As measured, GaAs (F-43m) has an electron affinity of 4.07 eV (p-type). At the HSE06@PBE level, wurtzite GaAs (10-10) [P6$_3$mc, No. 186] (13.8-Å-thick slab) shows an E$_{vac}$ − E$_{CBM}$ of 3.61 eV. At the r2SCAN level, In$_3$PAsSb (100) [Imm2, No. 44] (8.7-Å-thick slab) shows an E$_{vac}$ − E$_{CBM}$ of 4.00 eV. When MoS2 (P63/mmc) is measured, the electron affinity is 4 eV. According to LDA, a two-dimensional crystal of 3R-MoS$_2$ (5L) (remark: doubtful) has an E$_{vac}$ − E$_{CBM}$ of 4.49 eV. According to PBE0@PBE, Al$_2$Ga$_2$InAs$_5$ (010) [Cm, No. 8] (4.1-Å-thick slab) has an E$_{vac}$ − E$_{CBM}$ of 3.04 eV.